Computed values

Sr2CdTeO6 in No. 12 by HSE06 → average volume per atom 13.7 Å³ per atom
Ag2HgGeSSe3 in No. 8 by HSE06 → average volume per atom 25.8 Å³ per atom
Y6Rh2AlIn5Ge4 in No. 38 by PBEsol → average volume per atom 20.9 Å³ per atom
YbPt5 in P6/mmm by SevenNet-0 (machine-learned potential) → average volume per atom 18.4 Å³ per atom
Pd4Te in No. 114 by PET-OMat-S (machine-learned potential) → average volume per atom 17.5 Å³ per atom
Ru2PtGa3 in Cmmm by r2SCAN → average volume per atom 13.8 Å³ per atom
V4ZnGeC2 in No. 187 by PBEsol → average volume per atom 11.6 Å³ per atom
Sc6Ge2PTe3 in No. 12 by PBEsol → average volume per atom 22.0 Å³ per atom
Ca4Fe4P4C3N in No. 107 by r2SCAN → average volume per atom 14.3 Å³ per atom
MgCdCuZn3O6 in P3 by SevenNet-0 (machine-learned potential) → average volume per atom 13.0 Å³ per atom
In3La2YGa3 in No. 38 by PET-OMAD-S (machine-learned potential) → average volume per atom 23.8 Å³ per atom
ordered Mg0.75Zn0.25Au in No. 123 by r2SCAN → average volume per atom 17.0 Å³ per atom
Fe2Pd8Au in C2/m by EAM (force field) → average volume per atom 14.4 Å³ per atom
Sn3SiGe in Imma by PBEsol → average volume per atom 29.0 Å³ per atom
ZrTi3Cu2Au6 in No. 107 by PBEsol → average volume per atom 16.1 Å³ per atom
ordered Mo0.5W0.5O3 in No. 2 by rev-vdW-DF2 → average volume per atom 12.8 Å³ per atom